Calculated properties

Fe7Ni in I4/mmm, #139 by r2SCAN → magnetization M 2.48 μ_B/atom